| Compound | Space group | Theory | Result |
|---|---|---|---|
| Pt3NaO6 | Cmmm | DFT-HSE06 | theoretical energy band gap 0.00 eV |
| InAlP2Se8 | P222 | r²SCAN+rVV10 | theoretical smallest direct band-gap energy Eg,dir 2.04 eV |